Simulation summary

[RPBE//r2SCAN+rVV10] bare Si(001)-(2×1) surface, biaxial strain +1.5%, reaction SiH2Cl2(g) → SiHCl2* + H* (dissociative adsorption) at the two atoms of one dimer (bare Si and bare Si), A = 2.44 nm² per surface cell (remark: r2SCAN+rVV10 missed its lab check on barriers): E_a from the adsorbed state = 0.20 eV, energy of the transition state above the separated reactants = 0.31 eV, activation energy for the back reaction = 2.00 eV, energetic span of the reaction path (largest rise from any state to a later one) = 0.31 eV
[HSE06-D3(BJ)//r2SCAN+rVV10] amorphous SiO₂ surface with an OH density of 4.1 nm⁻², reaction O-H* + SiHCl3 → O-SiCl3* + H2, A = 1.45 nm² per cell (remark: r2SCAN+rVV10 missed its lab check on barriers; one patch of a glass that a learned potential made; the slab has a lower form): activation barrier relative to the adsorbed state = 1.34 eV, saddle-point energy relative to the isolated reactants = 0.56 eV
[r2SCAN+rVV10] clean Mo(110) surface, reaction pyrrole → C4H4N* + H* (by C-H scission), A = 1.12 nm² per cell (remark: this method missed its lab check on barriers): activation barrier relative to the adsorbed state = 0.87 eV, saddle-point energy relative to the isolated reactants = -1.63 eV
[HSE06-D3(BJ)//r2SCAN+rVV10] β-Si₃N₄(0001) surface with 6.0 OH groups and 6.0 NH groups per nm², etch step (*N)2(*NH)SiF + HF(g) + NH3(g) → (*N)(*NH)SiF2 + *NH + NH3(g) (HF breaking the Si-N back bond (to *N), with NH3 as the proton's relay), simulation cell of 1.50 nm² (remark: r2SCAN+rVV10 missed its lab check on barriers; the surface is metastable, as it has a lower form): E_a (from the adsorbed state) = 1.15 eV, ΔE_TS vs. isolated reactants = -0.14 eV, reverse barrier height measured from the adsorbed product state = 0.21 eV
[rev-vdW-DF2//r2SCAN+rVV10] Si0.5Ge0.5(100)-(2×1), with one F on each dimer atom, etch step (*Si)2(*SiF)GeF → the surface without it + GeF2(g) (GeF2 leaving, with its neighbour's F), at a site where one Ge atom starts bonded to F at 1.74, Si at 2.40, Si at 2.41, Si at 2.46 Å, 1.22 nm² cell (remark: r2SCAN+rVV10 missed its lab check on barriers; for the first to leave a perfect terrace; one random arrangement of the alloy; the products lie above the transition state; the saddle covers only part of the step): energy barrier = 1.61 eV
[RPBE//r2SCAN+rVV10] clean Si–Co–Si-terminated CoSi₂(111), etch step NF3(g) → F (on 1 Si) + NF2 (near the surface, with no covalent bond to it) (NF3 breaking its N-F bond), surface area of 1.10 nm² per cell (remark: not checked against measurements; the path was followed in a higher electronic state): E_a from the adsorbed state = 0.22 eV, ΔE_TS (relative to the separated reactants) = 0.29 eV, energy barrier for the back reaction = 2.05 eV, effective barrier, defined as the largest rise from any state to a later state = 0.29 eV
[HSE06-D3(BJ)//r2SCAN+rVV10] amorphous HfO₂ surface with an OH density of 6.7 nm⁻², reaction O-H* + MoCl5 → O-MoCl4* + HCl at a full inhibitor layer of ethanol (bound by EtOH + OH* → C2H5O* + H2O; 5.9 per nm²), A = 1.19 nm² per cell (remark: not checked against measurements; from a constrained structure, not a true saddle; its electronic state is in doubt; one patch of a glass that a learned potential made): activation barrier relative to the adsorbed state = 0.87 eV
[RPBE//r2SCAN+rVV10] otherwise H-covered 4H-SiC(000-1) with bilayer steps, reaction SiCl2(g) + CH3* → CH2(SiHCl2)* (insertion in a surface bond) at a surface Si atom at a step's edge, a neighbouring Si bears H, 2.62 nm² cell (remark: not checked against measurements): E_a from the adsorbed state = 1.92 eV, energy of the transition state above the separated reactants = 1.96 eV, activation energy for the back reaction = 3.08 eV, energetic span of the reaction path (largest rise from any state to a later one) = 1.96 eV
[ωB97M-V//r2SCAN+rVV10] Cl-covered Ge(110), reaction SiH2Cl2(g) + Cl* → H* + SiHCl3(g) (exchange with a surface group; the two bonds swap partners) at a surface Ge atom, 1.36 nm² cell (remark: not checked against measurements; includes the strain of a crowded layer): E_a from the adsorbed state = 2.24 eV, energy of the transition state above the separated reactants = 1.89 eV, activation energy of the reverse reaction starting from the adsorbed products = 2.96 eV, E_a,overall incl. desorption (largest energy increase from any state to a later one) = 2.24 eV
[r2SCAN+rVV10] a-SiOCN containing 11 at.% H (Si₄₀O₄₀N₁₈C₁₀H₁₄ cell), reaction Si-O + H2 → Si-H + H-O of one molecule with one Si-O bond, for the bond with the lowest-energy transition state found (remark: barely checked against measurements; the glass is a bond-switching model; probably about 0.2 eV too low, to judge by coupled cluster on molecules): activation energy relative to the molecule's lowest-energy state next to the bond = 1.83 eV
[rev-vdW-DF2//r2SCAN+rVV10] clean W(110) surface, reaction SiH2(NEt2)2 → SiH2(NEt2)* + NEt2* (SiH2(NEt2)2 = bis(diethylamino)silane), A = 1.13 nm² per cell (remark: r2SCAN+rVV10 missed its lab check on barriers; crowded by its periodic images): activation barrier relative to the adsorbed state = 0.37 eV, saddle-point energy relative to the isolated reactants = -3.13 eV